First-principles data

Within r²SCAN-L, La2Pt2Mg (P4/mbm) (remark: doubtful: it includes the strain energy of another functional's geometry) is found to have an E_form of -1.04 eV/atom.